Computed values

Within scalar-relativistic PBE0, an isolated pair of neutral Pd and Pb atoms (lowest electronic state found, head-on collision, by centre-of-mass energy) (remark: not checked against measurements; lacks spin-orbit coupling, which matters here) is found to have a distance of closest approach (at 1 eV) of 1.997 Å, a distance of closest approach (at 3 eV) of 1.911 Å, a distance of closest approach (at 10 eV) of 1.746 Å, a distance of closest approach (at 30 eV) of 1.537 Å and a distance of closest approach (at 100 eV) of 1.268 Å.
an isolated neutral H–C atom pair (head-on impact, CM-frame energies, lowest electronic state obtained) was studied in scalar-relativistic MP2 (remark: not checked against measurements), where its distance of closest approach (at 1000 eV) equals 0.0628 Å.
Within scalar-relativistic Hartree-Fock, an isolated neutral Fe–Kr atom pair (head-on impact, CM-frame energies, lowest electronic state obtained) (remark: not checked against measurements) is found to have a distance of closest approach (at 1 eV) of 2.615 Å, a distance of closest approach (at 3 eV) of 2.115 Å, a distance of closest approach (at 10 eV) of 1.686 Å, a distance of closest approach (at 30 eV) of 1.360 Å, a distance of closest approach (at 100 eV) of 1.044 Å and a distance of closest approach (at 300 eV) of 0.805 Å.
Within scalar-relativistic LDA, an isolated neutral Si–Pb atom pair (head-on impact, CM-frame energies, lowest electronic state obtained) (remark: not checked against measurements) is found to have a distance of closest approach (at 300 eV) of 0.832 Å, a distance of closest approach (at 1000 eV) of 0.590 Å and a distance of closest approach (at 3000 eV) of 0.4108 Å.
Within scalar-relativistic LDA, an isolated pair of neutral S and Sn atoms (lowest electronic state found, head-on collision, by centre-of-mass energy) (remark: not checked against measurements) is found to have a distance of closest approach (at 1000 eV) of 0.570 Å and a distance of closest approach (at 3000 eV) of 0.3855 Å.
an isolated neutral B–As atom pair (head-on impact, CM-frame energies, lowest electronic state obtained) was studied in scalar-relativistic CCSD(T) (remark: not checked against measurements), where its distance of closest approach (at 1 eV) equals 1.409 Å, its distance of closest approach (at 3 eV) equals 1.340 Å, its distance of closest approach (at 10 eV) equals 1.197 Å, its distance of closest approach (at 30 eV) equals 0.997 Å, its distance of closest approach (at 100 eV) equals 0.736 Å and its distance of closest approach (at 300 eV) equals 0.532 Å.
an isolated neutral Be–Ti atom pair (head-on impact, CM-frame energies, lowest electronic state obtained) was studied in scalar-relativistic PBE0 (remark: not checked against measurements), where its distance of closest approach (at 1 eV) equals 1.727 Å, its distance of closest approach (at 3 eV) equals 1.509 Å, its distance of closest approach (at 10 eV) equals 1.146 Å, its distance of closest approach (at 30 eV) equals 0.913 Å, its distance of closest approach (at 100 eV) equals 0.677 Å and its distance of closest approach (at 300 eV) equals 0.4596 Å.
Within scalar-relativistic PBE0, an isolated pair of neutral Be and S atoms (lowest electronic state found, head-on collision, by centre-of-mass energy) (remark: not checked against measurements) is found to have a distance of closest approach (at 1000 eV) of 0.2571 Å and a distance of closest approach (at 3000 eV) of 0.1374 Å.
Within scalar-relativistic MP2, an isolated neutral V–Tc atom pair (head-on impact, CM-frame energies, lowest electronic state obtained) (remark: not checked against measurements; less sure, as one determinant describes the pair poorly; far from CCSD(T), as second order isn't enough) is found to have a distance of closest approach (at 1 eV) of 1.378 Å, a distance of closest approach (at 3 eV) of 1.354 Å, a distance of closest approach (at 10 eV) of 1.286 Å and a distance of closest approach (at 30 eV) of 1.171 Å.
Within scalar-relativistic PBE0, an isolated neutral S–Pt atom pair (head-on impact, CM-frame energies, lowest electronic state obtained) (remark: not checked against measurements) is found to have a distance of closest approach (at 300 eV) of 0.828 Å, a distance of closest approach (at 1000 eV) of 0.593 Å and a distance of closest approach (at 3000 eV) of 0.4179 Å.
an isolated neutral Ir–Hg atom pair (head-on impact, CM-frame energies, lowest electronic state obtained) was studied in scalar-relativistic LDA (remark: not checked against measurements; lacks spin-orbit coupling, which matters here), where its distance of closest approach (at 1 eV) equals 2.062 Å, its distance of closest approach (at 3 eV) equals 1.954 Å, its distance of closest approach (at 10 eV) equals 1.769 Å, its distance of closest approach (at 30 eV) equals 1.546 Å and its distance of closest approach (at 100 eV) equals 1.276 Å.
an isolated neutral Li–Bi atom pair (head-on impact, CM-frame energies, lowest electronic state obtained) was studied in scalar-relativistic ωB97M-V (remark: not checked against measurements), where its distance of closest approach (at 300 eV) equals 0.573 Å, its distance of closest approach (at 1000 eV) equals 0.3696 Å and its distance of closest approach (at 3000 eV) equals 0.230 Å.
an isolated pair of neutral Ru and Pd atoms (lowest electronic state found, head-on collision, by centre-of-mass energy) was studied in scalar-relativistic MP2 (remark: not checked against measurements), where its distance of closest approach (at 30 eV) equals 1.379 Å, its distance of closest approach (at 100 eV) equals 1.136 Å, its distance of closest approach (at 300 eV) equals 0.916 Å, its distance of closest approach (at 1000 eV) equals 0.693 Å and its distance of closest approach (at 3000 eV) equals 0.4947 Å.
Within scalar-relativistic ωB97M-V, an isolated neutral Be–Fe atom pair (head-on impact, CM-frame energies, lowest electronic state obtained) (remark: not checked against measurements) is found to have a distance of closest approach (at 1000 eV) of 0.2885 Å and a distance of closest approach (at 3000 eV) of 0.1729 Å.
Within scalar-relativistic LDA, an isolated neutral Ni–Te atom pair (head-on impact, CM-frame energies, lowest electronic state obtained) (remark: not checked against measurements) is found to have a distance of closest approach (at 1 eV) of 1.694 Å, a distance of closest approach (at 3 eV) of 1.639 Å, a distance of closest approach (at 10 eV) of 1.510 Å, a distance of closest approach (at 30 eV) of 1.328 Å, a distance of closest approach (at 100 eV) of 1.085 Å and a distance of closest approach (at 300 eV) of 0.863 Å.
Within scalar-relativistic Hartree-Fock, an isolated neutral In–Bi atom pair (head-on impact, CM-frame energies, lowest electronic state obtained) (remark: not checked against measurements) is found to have a distance of closest approach (at 300 eV) of 1.045 Å, a distance of closest approach (at 1000 eV) of 0.780 Å and a distance of closest approach (at 3000 eV) of 0.572 Å.
an isolated neutral V–Sr atom pair (head-on impact, CM-frame energies, lowest electronic state obtained) was studied in scalar-relativistic Hartree-Fock (remark: not checked against measurements), where its distance of closest approach (at 3000 eV) equals 0.3927 Å.
an isolated neutral Mg–Cu atom pair (head-on impact, CM-frame energies, lowest electronic state obtained) was studied in scalar-relativistic r²SCAN (remark: not checked against measurements), where its distance of closest approach (at 1 eV) equals 1.765 Å, its distance of closest approach (at 3 eV) equals 1.616 Å, its distance of closest approach (at 10 eV) equals 1.368 Å, its distance of closest approach (at 30 eV) equals 1.121 Å, its distance of closest approach (at 100 eV) equals 0.874 Å and its distance of closest approach (at 300 eV) equals 0.655 Å.
an isolated pair of neutral Ga and Sn atoms (lowest electronic state found, head-on collision, by centre-of-mass energy) was studied in scalar-relativistic r²SCAN (remark: not checked against measurements), where its distance of closest approach (at 1 eV) equals 1.955 Å, its distance of closest approach (at 3 eV) equals 1.831 Å, its distance of closest approach (at 10 eV) equals 1.619 Å, its distance of closest approach (at 30 eV) equals 1.380 Å, its distance of closest approach (at 100 eV) equals 1.114 Å and its distance of closest approach (at 300 eV) equals 0.885 Å.
Within scalar-relativistic MP2, an isolated neutral In–Re atom pair (head-on impact, CM-frame energies, lowest electronic state obtained) (remark: not checked against measurements; lacks spin-orbit coupling, which matters here) is found to have a distance of closest approach (at 1 eV) of 2.237 Å, a distance of closest approach (at 3 eV) of 2.053 Å, a distance of closest approach (at 10 eV) of 1.797 Å, a distance of closest approach (at 30 eV) of 1.540 Å and a distance of closest approach (at 100 eV) of 1.242 Å.
Within scalar-relativistic MP2, an isolated neutral Na–Ni atom pair (head-on impact, CM-frame energies, lowest electronic state obtained) (remark: not checked against measurements) is found to have a distance of closest approach (at 1 eV) of 1.757 Å, a distance of closest approach (at 3 eV) of 1.586 Å, a distance of closest approach (at 10 eV) of 1.323 Å, a distance of closest approach (at 100 eV) of 0.851 Å, a distance of closest approach (at 300 eV) of 0.624 Å and a distance of closest approach (at 1000 eV) of 0.4212 Å.
Within scalar-relativistic MP2, an isolated neutral Ti–Pt atom pair (head-on impact, CM-frame energies, lowest electronic state obtained) (remark: not checked against measurements; lacks spin-orbit coupling, which matters here) is found to have a distance of closest approach (at 30 eV) of 1.285 Å and a distance of closest approach (at 100 eV) of 1.064 Å.
Within scalar-relativistic r²SCAN, an isolated pair of neutral S and Br atoms (lowest electronic state found, head-on collision, by centre-of-mass energy) (remark: not checked against measurements) is found to have a distance of closest approach (at 1000 eV) of 0.519 Å and a distance of closest approach (at 3000 eV) of 0.343 Å.
Within scalar-relativistic CCSD(T), an isolated neutral Ar–Y atom pair (head-on impact, CM-frame energies, lowest electronic state obtained) (remark: not checked against measurements) is found to have a distance of closest approach (at 1 eV) of 2.415 Å, a distance of closest approach (at 3 eV) of 2.085 Å, a distance of closest approach (at 10 eV) of 1.742 Å, a distance of closest approach (at 30 eV) of 1.425 Å, a distance of closest approach (at 100 eV) of 1.086 Å and a distance of closest approach (at 300 eV) of 0.811 Å.